Calculated properties

Compound, System, Theory, Remark, Result
"amorphous Si3N4 with NH2 and NH surface densities of 4.3 and 4.3 nm⁻², respectively", "surface N atom (bonded to 2 H and Si, and to In of the adsorbate; donating an H bond to N; 0.1 Å above the adsorbate-free surface's top heavy atom) beside reacted InMe3 (split into C2H6In (on N) and CH3 (on Si)), adsorbate coverage of 0.86 per nm²", r²SCAN ΔSCF on r²SCAN+rVV10 geometries, "its lab check passed, but had no case like this; one small patch, and a learned potential made the glass; the surface is metastable, as it has a lower form; other products may be lower", "core-level N 1s binding energy (from the vacuum level of the adsorbate-free surface, calibrated to one measured line) 403.64 eV; core-level N 1s binding-energy shift (relative to the substrate's own line) 2.62 eV; initial-state part of the N 1s shift (relative to the substrate's own line) 2.02 eV; final-state (screening) part of the N 1s shift (relative to the substrate's own line) 0.60 eV"
"dehydrated amorphous SiO2 with strained, exposed Si sites and 1.4 free OH/nm²", "N atom (bonded to 3 C, and to Si of the surface) of intact adsorbed NMe3, adsorbate coverage of 0.69 per nm²", HSE06 ΔSCF on r²SCAN+rVV10 geometries, "its lab check passed, but had no case like this; one small patch, and a learned potential made the glass; the surface is metastable, as it has a lower form", "core-level N 1s binding energy (from the vacuum level of the adsorbate-free surface, calibrated to one measured line) 407.41 eV"
clean Ru(0001) surface, "N atom (in C2H6N; bonded to 2 C, and to 2 Ru of the surface; one of 2 alike) of the adsorbed product of the step Ti(NMe2)3* → Ti(NMe2)2* + NMe2* (earlier: Ti(NMe2)4 dissociates at its bond to NMe2), adsorbate coverage of 0.99 per nm²", RPBE ΔSCF on r²SCAN+rVV10 geometries, "its lab check passed, but had no case like this; the product may have lower forms", "core-level N 1s binding energy (from the Fermi level, calibrated to one measured line) 398.55 eV"
bare Co(0001), "N atom (in C6H6N; bonded to H and C, and to 2 Co of the surface) of the adsorbed product of the step aniline → NHPh* + H* (aniline dissociates at a bond to H), coverage 1.19 per nm²", RPBE ΔSCF on r²SCAN+rVV10 geometries, "its lab check passed, but had no case like this; the product may have lower forms", "core-level N 1s binding energy (from the Fermi level, calibrated to one measured line) 398.17 eV"
clean AlN(10-10) slab, "surface N atom (bonded to 3 Al, and to Hf of the adsorbate; level with the adsorbate-free surface's top heavy atom) beside the adsorbed product of the step Hf(NMe2)4 → Hf(NMe2)3* + NMe2*, adsorbate coverage of 1.08 per nm²", HSE06 ΔSCF on r²SCAN+rVV10 geometries, "its lab check passed, but had no case like this; the product may have lower forms", "core-level N 1s binding energy (from the vacuum level of the adsorbate-free surface, calibrated to one measured line) 400.95 eV; core-level N 1s binding-energy shift (relative to the substrate's own line) -0.17 eV"
"hydroxylated monoclinic HfO2(-111), with 2.3 terminal OH and 2.3 bridging OH per nm²", "N atom (in C8H25N4Sn; bonded to H, 2 C and Sn; donating an H bond to O) of reacted Sn(NMe2)4 (turned into C8H25N4Sn (with H from the slab, on Hf and O)), coverage 0.76 per nm²", HSE06 ΔSCF on r²SCAN+rVV10 geometries, "its lab check passed, but had no case like this; other products may be lower", "core-level N 1s binding energy (from the vacuum level of the adsorbate-free surface, calibrated to one measured line) 404.87 eV"
bare (100)-oriented silicon surface with asymmetric dimers in a primitive (2×2) pattern, "N atom (in NH2; bonded to 2 H, and to Si of the surface; one of 2 alike) of reacted N2H4 (split into 2 × NH2 (on Si)), adsorbate coverage of 0.85 per nm²", PBEsol ΔSCF on r²SCAN+rVV10 geometries, other products may be lower, "core-level N 1s binding energy (from the vacuum level of the adsorbate-free surface, calibrated to one measured line) 403.22 eV"